First-principles data

A neutral C vacancy (next to 1 Hf, 3 Nb and 2 Ta) in HfTa2Nb2C5 in C2/m (30-atom cell) was studied in r²SCAN, where its near-Fermi-level density of states (DOS, window half-width ≈ 0.4 eV) equals 0.321 states/eV per atom.